Simulation summary

We ran DFT (r2SCAN) on RuCo5 in P-62m, hexagonal and found that its S-wave velocity of the polycrystalline material is 2.705 km s⁻¹ and its Debye temperature ΘD from the average sound velocity is 402.9 K.
We ran DFT (PBEsol) on WOs2Ni in P4/mmm, tetragonal (on the lattice of WFe2Ni) and found that its S-wave velocity of the polycrystalline material is 3.674 km s⁻¹ and its Debye temperature ΘD from the average sound velocity is 542.9 K.